When Ba$_{3}$Al$_{6}$Si$_{2}$O$_{16}$ [C2, monoclinic] is calculated with PBEsol, the net magnetic moment μ is 0.0 Bohr magnetons per atom.